{"compound": "m-HfO2(-111) fluorinated to 18.3 F atoms/nm²", "system": "one impact of a neutral 25 eV Ne atom, θ = 0°, impact point 0.1 Å from the uppermost Hf atom, impact parameter 0.54 Å to an F at +1.8 Å and 0.10 Å to an Hf at 0 Å relative to the top, Ts = 0 K, depth positive below the highest host atom, negative above", "method": "r2SCAN molecular dynamics", "remark": "one trajectory, not a mean", "distance of the incident particle from the nearest target atom 0.8 fs into the simulation [Å]": 2.77, "distance of the incident particle from the nearest target atom 5 fs into the simulation [Å]": 2.14, "distance of the incident particle from the nearest target atom 9.3 fs into the simulation [Å]": 1.55, "distance of the incident particle from the nearest target atom 13.5 fs into the simulation [Å]": 1.30, "distance of the incident particle from the nearest target atom 16 fs into the simulation [Å]": 1.49, "distance of the incident particle from the nearest target atom 24.8 fs into the simulation [Å]": 2.37}
{"compound": "Br-terminated Si(100)-(2×1) (one Br per dimer atom)", "system": "one impact of a neutral 25 eV Xe atom, θ = 0°, impact point 0.1 Å from the uppermost Si atom, impact parameter 0.77 Å to an Br at +2.1 Å and 0.10 Å to an Si at 0 Å relative to the top, Ts = 0 K, depth positive below the highest host atom, negative above", "method": "r2SCAN molecular dynamics", "remark": "one trajectory, not a mean", "distance of the incident particle from the nearest target atom 66.7 fs into the simulation [Å]": 2.70, "distance of the incident particle from the nearest target atom 94.6 fs into the simulation [Å]": 2.70, "distance of the incident particle from the nearest target atom 219.3 fs into the simulation [Å]": 2.71, "distance of the incident particle from the nearest target atom 345.3 fs into the simulation [Å]": 3.14, "distance of the incident particle from the nearest target atom 513.3 fs into the simulation [Å]": 3.31, "distance of the incident particle from the nearest target atom 633.3 fs into the simulation [Å]": 4.51}
{"compound": "clean TiN(100) surface", "system": "one impact of a neutral 25 eV Xe atom, normal incidence, on a line 1.08 Å from N at the top and 1.12 Å from Ti 0.2 Å below the top, slab at 0 K, depth measured down from the highest host atom, negative above it", "method": "r2SCAN molecular dynamics", "remark": "one trajectory, not a mean", "distance of the incident particle from the nearest target atom 60.6 fs into the simulation [Å]": 2.13, "distance of the incident particle from the nearest target atom 102.7 fs into the simulation [Å]": 2.52, "distance of the incident particle from the nearest target atom 175.7 fs into the simulation [Å]": 2.56, "distance of the incident particle from the nearest target atom 198.1 fs into the simulation [Å]": 2.60, "distance of the incident particle from the nearest target atom 216.1 fs into the simulation [Å]": 2.81, "distance of the incident particle from the nearest target atom 250.6 fs into the simulation [Å]": 3.58}
{"compound": "amorphous Si3N4 with NH2 and NH (rearranged configuration)", "system": "one impact of a neutral 5 eV O atom, normally incident, aimed 1.12 Å from N at depth 4.2 Å and 0.41 Å from Si at depth 5.2 Å, substrate temperature 0 K, depths relative to the highest substrate atom, negative above it", "method": "r2SCAN molecular dynamics", "remark": "one trajectory, not a mean; a learned potential made the glass", "distance of the incident particle from the nearest target atom 266.9 fs into the simulation [Å]": 1.47}
{"compound": "clean W(100) surface", "system": "one impact of a neutral 25 eV He atom, normally incident, aimed 1.63 Å from a top-layer W atom and 1.06 Å from one 1.5 Å deep, substrate temperature 0 K, depths relative to the highest substrate atom, negative above it", "method": "r2SCAN molecular dynamics", "remark": "one trajectory, not a mean", "distance of the incident particle from the nearest target atom 379.9 fs into the simulation [Å]": 1.57}
{"compound": "bare Cu(111)", "system": "one impact of a neutral 5 eV F atom, incident along the normal, on a line that passes 0.71 Å from Cu at the top and 1.90 Å from Cu at the top, slab at 0 K, depths below the host's highest atom, negative above it", "method": "r2SCAN molecular dynamics", "remark": "one trajectory, not a mean", "distance of the incident particle from the nearest target atom 1.1 fs into the simulation [Å]": 2.85, "distance of the incident particle from the nearest target atom 8.3 fs into the simulation [Å]": 2.24, "distance of the incident particle from the nearest target atom 15.1 fs into the simulation [Å]": 1.64, "distance of the incident particle from the nearest target atom 21 fs into the simulation [Å]": 1.36, "distance of the incident particle from the nearest target atom 25.5 fs into the simulation [Å]": 1.57, "distance of the incident particle from the nearest target atom 35 fs into the simulation [Å]": 1.77}
{"compound": "MoS2 in the monolayer limit", "system": "one impact of a neutral 50 eV Ar atom, target at 0 K, bombarded at 75° to the normal, line of incidence 1.74 and 1.81 Å from two S atoms in the top surface plane, depth zero at the highest host atom, negative on the vacuum side", "method": "r2SCAN molecular dynamics", "remark": "one trajectory, not a mean", "distance of the incident particle from the nearest target atom 0.8 fs into the simulation [Å]": 3.76, "distance of the incident particle from the nearest target atom 5 fs into the simulation [Å]": 3.48, "distance of the incident particle from the nearest target atom 9.2 fs into the simulation [Å]": 3.31, "distance of the incident particle from the nearest target atom 13.4 fs into the simulation [Å]": 3.26, "distance of the incident particle from the nearest target atom 17.6 fs into the simulation [Å]": 3.16, "distance of the incident particle from the nearest target atom 21.8 fs into the simulation [Å]": 2.85}
{"compound": "hydroxylated alpha-Al2O3(0001) (15.3 bridging OH/nm²)", "system": "one impact of a neutral 25 eV Ar atom, normal incidence, b(H) = 1.44 Å and b(O) = 0.95 Å, with H 0.8 Å above the top and O at it, Ts = 0 K, depth counted from the highest atom of the host, positive below", "method": "r2SCAN molecular dynamics", "remark": "one trajectory, not a mean", "distance of the incident particle from the nearest target atom 37.4 fs into the simulation [Å]": 1.71, "distance of the incident particle from the nearest target atom 52.4 fs into the simulation [Å]": 1.61, "distance of the incident particle from the nearest target atom 128 fs into the simulation [Å]": 2.29, "distance of the incident particle from the nearest target atom 168.7 fs into the simulation [Å]": 1.89, "distance of the incident particle from the nearest target atom 197 fs into the simulation [Å]": 2.38, "distance of the incident particle from the nearest target atom 224.6 fs into the simulation [Å]": 3.12}